Simulation summary

Si-I, nearest-neighbor Ga_Si–Zn_Si pair, charge 0, spin 1/2, about Cs symmetry, nucleus: Si with 1 Zn at 2.32 Å and 3 Si at 2.33 to 2.36 Å, 4.06 Å from the atom with the most spin by PBEsol on HSE06 geometries (remark: probably depends on the cell's size) → net spin on the atom (in its Voronoi cell) 0.007 electrons